Computed values

Crystal; Functional; Remark; Result
single hafnium adatom at an A-type step, with its square microfacet, on Re(0001); transition-state theory on r2SCAN+rVV10; this method missed its lab check on barriers; "periphery-diffusion hopping rate per path along the foot of the step at 25 °C 6.4e+08 s⁻¹; periphery-diffusion hopping rate per path along the foot of the step at 100 °C 3.1e+09 s⁻¹; periphery-diffusion hopping rate per path along the foot of the step at 250 °C 1.9e+10 s⁻¹; periphery-diffusion hopping rate per path along the foot of the step at 400 °C 5.2e+10 s⁻¹"
single Zr adatom at a B-type step on Zr(0001); transition-state theory on RPBE with PBEsol's prefactor; "the same calculation in r2SCAN+rVV10 missed its lab check on barriers; the program warned about an electronic state; the slab's magnetism may be an artefact"; "periphery-diffusion hopping rate per path along the foot of the step at 25 °C 1.8e+08 s⁻¹; periphery-diffusion hopping rate per path along the foot of the step at 100 °C 1.1e+09 s⁻¹; periphery-diffusion hopping rate per path along the foot of the step at 250 °C 9.7e+09 s⁻¹; periphery-diffusion hopping rate per path along the foot of the step at 400 °C 3.1e+10 s⁻¹"
isolated Nb adatom at the B-type step (triangular microfacet) on Pd(111); transition-state theory on r2SCAN+rVV10 with PBEsol's prefactor; "this method missed its lab check on barriers; the adatom is metastable, as it's lower once it enters or rearranges the surface; the slab's magnetism may be an artefact; the prefactor is assumed, and may be tenfold off"; "periphery-diffusion hopping rate per path along the foot of the step at 25 °C 290000 s⁻¹; periphery-diffusion hopping rate per path along the foot of the step at 100 °C 7.8e+06 s⁻¹; periphery-diffusion hopping rate per path along the foot of the step at 250 °C 3.4e+08 s⁻¹; periphery-diffusion hopping rate per path along the foot of the step at 400 °C 2.7e+09 s⁻¹"
isolated W adatom at the B-type step (triangular microfacet) on Ir(111); transition-state theory on r2SCAN+rVV10; "this method missed its lab check on barriers; the search for paths was incomplete; the adatom is metastable, as it's lower once it enters or rearranges the surface; a saddle lies slightly off the traced path; the program warned about an electronic state; the prefactor is assumed, and may be tenfold off"; "periphery-diffusion hopping rate per path along the foot of the step at 25 °C 9e-06 s⁻¹; periphery-diffusion hopping rate per path along the foot of the step at 100 °C 0.030 s⁻¹; periphery-diffusion hopping rate per path along the foot of the step at 250 °C 310 s⁻¹; periphery-diffusion hopping rate per path along the foot of the step at 400 °C 52000 s⁻¹"
isolated Ni adatom at the B-type step (triangular microfacet) on Hf(0001); transition-state theory on r2SCAN+rVV10 with PBEsol's prefactor; "this method missed its lab check on barriers; the slab's magnetism may be an artefact"; "periphery-diffusion hopping rate per path along the foot of the step at 25 °C 3.1e+09 s⁻¹; periphery-diffusion hopping rate per path along the foot of the step at 100 °C 1.1e+10 s⁻¹; periphery-diffusion hopping rate per path along the foot of the step at 250 °C 4.9e+10 s⁻¹"
a single W adatom at a B step (with a triangular microfacet) of Mg(0001); transition-state theory on PBEsol with r2SCAN+rVV10's prefactor; "the same calculation in r2SCAN+rVV10 missed its lab check on barriers; the adatom is metastable, as it's lower once it enters or rearranges the surface; functionals disagree on its spin; the prefactor is assumed, and may be tenfold off; only a scale, as the barrier is under 3 kT"; "periphery-diffusion hopping rate per path along the foot of the step at 250 °C 1.3e+11 s⁻¹; periphery-diffusion hopping rate per path along the foot of the step at 400 °C 2.1e+11 s⁻¹"
a single Sn adatom at a close-packed step of Pt(100); transition-state theory on PBEsol with r2SCAN+rVV10's prefactor; the same calculation in r2SCAN+rVV10 missed its lab check on barriers; "periphery-diffusion hopping rate per path along the foot of the step at 25 °C 21000 s⁻¹; periphery-diffusion hopping rate per path along the foot of the step at 100 °C 900000 s⁻¹; periphery-diffusion hopping rate per path along the foot of the step at 250 °C 6.6e+07 s⁻¹; periphery-diffusion hopping rate per path along the foot of the step at 400 °C 7.2e+08 s⁻¹"
a single Cu adatom at a B step (with a triangular microfacet) of Ti(0001); transition-state theory on PBEsol; "the same calculation in r2SCAN+rVV10 missed its lab check on barriers; only a scale, as the barrier is under 3 kT"; "periphery-diffusion hopping rate per path along the foot of the step at 250 °C 8.8e+10 s⁻¹; periphery-diffusion hopping rate per path along the foot of the step at 400 °C 1.7e+11 s⁻¹"
single magnesium adatom at an A-type step, with its square microfacet, on Ag(111); transition-state theory on PBEsol with r2SCAN+rVV10's prefactor; the same calculation in r2SCAN+rVV10 missed its lab check on barriers; "periphery-diffusion hopping rate per path along the foot of the step at 25 °C 3.4e+08 s⁻¹; periphery-diffusion hopping rate per path along the foot of the step at 100 °C 2.3e+09 s⁻¹; periphery-diffusion hopping rate per path along the foot of the step at 250 °C 2e+10 s⁻¹; periphery-diffusion hopping rate per path along the foot of the step at 400 °C 6.6e+10 s⁻¹"
isolated Al adatom at the B-type step (triangular microfacet) on Ru(0001); transition-state theory on RPBE with PBEsol's prefactor; the same calculation in r2SCAN+rVV10 missed its lab check on barriers; "periphery-diffusion hopping rate per path along the foot of the step at 25 °C 5.7e+07 s⁻¹; periphery-diffusion hopping rate per path along the foot of the step at 100 °C 5.1e+08 s⁻¹; periphery-diffusion hopping rate per path along the foot of the step at 250 °C 6.2e+09 s⁻¹; periphery-diffusion hopping rate per path along the foot of the step at 400 °C 2.5e+10 s⁻¹"
a single Ta adatom at an A step (with a square microfacet) of Os(0001); transition-state theory on PBEsol with r2SCAN+rVV10's prefactor; the same calculation in r2SCAN+rVV10 missed its lab check on barriers; "periphery-diffusion hopping rate per path along the foot of the step at 25 °C 7.2e-09 s⁻¹; periphery-diffusion hopping rate per path along the foot of the step at 100 °C 0.00010 s⁻¹; periphery-diffusion hopping rate per path along the foot of the step at 250 °C 5.5 s⁻¹; periphery-diffusion hopping rate per path along the foot of the step at 400 °C 2300 s⁻¹"
single aluminum adatom at an A-type step, with its square microfacet, on Zn(0001); transition-state theory on RPBE with r2SCAN+rVV10's prefactor; "the same calculation in r2SCAN+rVV10 missed its lab check on barriers; the adatom is metastable, as it's lower once it enters or rearranges the surface"; "periphery-diffusion hopping rate per path along the foot of the step at 25 °C 8.2e+09 s⁻¹; periphery-diffusion hopping rate per path along the foot of the step at 100 °C 2.9e+10 s⁻¹; periphery-diffusion hopping rate per path along the foot of the step at 250 °C 1.2e+11 s⁻¹"
stepped Al(100) surface with a single Ag adatom at a close-packed step; transition-state theory on RPBE with r2SCAN+rVV10's prefactor; the same calculation in r2SCAN+rVV10 missed its lab check on barriers; "periphery-diffusion hopping rate per path along the foot of the step at 25 °C 1.1e+07 s⁻¹; periphery-diffusion hopping rate per path along the foot of the step at 100 °C 1.4e+08 s⁻¹; periphery-diffusion hopping rate per path along the foot of the step at 250 °C 2.4e+09 s⁻¹; periphery-diffusion hopping rate per path along the foot of the step at 400 °C 1.2e+10 s⁻¹"
a single Ir adatom at a close-packed step of W(110); transition-state theory on r2SCAN+rVV10; "this method missed its lab check on barriers; the slab's magnetism may be an artefact"; "periphery-diffusion hopping rate per path along the foot of the step at 25 °C 0.43 s⁻¹; periphery-diffusion hopping rate per path along the foot of the step at 100 °C 150 s⁻¹; periphery-diffusion hopping rate per path along the foot of the step at 250 °C 120000 s⁻¹"